{"formula": "bilayer of H-MoSTe (S-Mo-Te from the bottom) in AbA CaC stacking", "case": "registry given bottom first, anions in caps", "xc": "r²SCAN+rVV10", "remark": "rough, as the gap is nearly or fully closed", "van der Waals gap (distance between facing atomic planes) [Å]": 3.368, "interlayer shear mode frequency in the rigid-layer approximation [cm⁻¹]": 14.3, "interlayer breathing mode of rigid layers [cm⁻¹]": 28.7}
{"formula": "antiparallel MgBr2/GaSe heterobilayer with AbbA BaC stacking (MgBr2 on top)", "case": "stacking sequence read from the bottom up, capital letters denote anions, lattice-matched by strain", "xc": "rev-vdW-DF2", "remark": "not checked against measurements; sensitive to the choice of valence shells", "van der Waals gap (distance between facing atomic planes) [Å]": 3.302}